According to PBE+D3(BJ), HfZrTaVTe8 [P2/m, #10] has a mean nearest-neighbour (NN) distance of tantalum for a coordination number of 6 of 2.789 Å and a mean nearest-neighbour (NN) distance of vanadium for a coordination number of 6 of 2.737 Å.

According to DFT (LDA), TaVSb2O10 [Cm] has a mean nearest-neighbour (NN) distance of tantalum for a coordination number of 6 of 1.985 Å and a mean nearest-neighbour (NN) distance of vanadium for a coordination number of 6 of 1.898 Å.

At the DFT-r2SCAN level, Ta2NbWO8 [P-1, #2] shows a mean nearest-neighbour (NN) distance of tantalum for a coordination number of 6 of 2.041 Å.

At the DFT-PBEsol level, TaNb5N10 [Cm, #8] shows a mean nearest-neighbour (NN) distance of tantalum for a coordination number of 6 of 2.078 Å and a mean nearest-neighbour (NN) distance of niobium for a coordination number of 6 of 2.081 Å.